Calculated properties

Nb2IrAl3 in P6_3/mmc, (10-10) surface plane by DFT-PBEsol → surface energy 2.01 J/m²
Ba3La4O9 in R3, (02-27) surface plane by DFT-r2SCAN → surface energy 0.73 J/m²
AgCu2PSe4 in I-42m, (001) surface by DFT-r2SCAN → surface energy 0.30 J/m²
V2O5 in P4, (201) surface plane by r2SCAN+rVV10 → surface energy 0.58 J/m²